ωB97M-V//ωB97X-D3(BJ) gives the gas-phase ion-pair formation e⁻ + Ge(CH2SiMe3)Cl3 → Ge(CH2SiMe3)Cl2⁺ + Cl⁻ + e⁻ (remark: not checked against measurements) a thermochemical threshold at 0 K of 7.55 eV.
ωB97M-V//ωB97X-D3(BJ) gives the NbF$_5$⁺ + CO + 2e⁻ channel in electron ionization of gas-phase NbF$_5$(CO) (remark: not checked against measurements) a thermochemical threshold at 0 K of 13.54 eV.
PBE0-D3(BJ)//ωB97X-D3(BJ) gives ZnCl⁻ formation by electron attachment to gas-phase ZnHCl with loss of a neutral hydrogen atom (remark: not checked against measurements) a thermochemical threshold at 0 K of 1.19 eV.
r2SCAN-D4//ωB97X-D3(BJ) predicts that the gas-phase dissociative ionization e⁻ + CF2Br2 → CFBr2⁺ + F + 2 e⁻ has a thermochemical threshold at 0 K of 12.74 eV.
PBE0-D3(BJ)//ωB97X-D3(BJ) predicts that the gas-phase dissociative electron attachment e⁻ + GaPhCl2 → GaCl2 + Ph⁻ (remark: not checked against measurements) has a thermochemical threshold at 0 K of 2.63 eV.
PBE0-D3(BJ)//ωB97X-D3(BJ) predicts that the gas-phase dissociative ionization e⁻ + GeMe3Br → GeMe2Br⁺ + CH3 + 2 e⁻ (remark: not checked against measurements) has a thermochemical threshold at 0 K of 10.14 eV.
ωB97M-V//ωB97X-D3(BJ) gives the polar dissociation of an isolated In(SiCl$_3$)Cl$_2$ molecule to In(SiCl$_3$)Cl⁺ and Cl⁻ by electron impact (remark: not checked against measurements) a thermochemical threshold at 0 K of 7.30 eV.
B2GP-PLYP-D3(BJ)//ωB97X-D3(BJ) predicts that the gas-phase dissociative ionization e⁻ + NbO(OMe) → NbO⁺ + OCH3 + 2 e⁻ (remark: not checked against measurements) has a thermochemical threshold at 0 K of 11.37 eV.
B2GP-PLYP-D3(BJ)//ωB97X-D3(BJ) gives the gas-phase ion-pair formation e⁻ + InMe(OH2) → InMe⁻ + H2O⁺ + e⁻ (remark: not checked against measurements) a thermochemical threshold at 0 K of 12.60 eV.
PBE0-D3(BJ)//ωB97X-D3(BJ) predicts that the gas-phase ion-pair formation e⁻ + ZnMe(OMe) → Zn(OMe)⁻ + CH3⁺ + e⁻ (remark: not checked against measurements) has a thermochemical threshold at 0 K of 11.50 eV.
ωB97M-V//ωB97X-D3(BJ) gives the gas-phase ion-pair formation e⁻ + SiH3(NsBu2) → SiH2(NsBu2)⁺ + H⁻ + e⁻ (remark: not checked against measurements) a thermochemical threshold at 0 K of 8.88 eV.
CCSD(T)//ωB97X-D3(BJ) gives the dissociative (e,2e) reaction of gas-phase RuOBr$_2$ leading to neutral RuOBr and the Br⁺ ion (remark: not checked against measurements; some of this molecule's thresholds have a large triples correction; a ground state's spin is unsure; spin-contaminated) a thermochemical threshold at 0 K of 14.78 eV.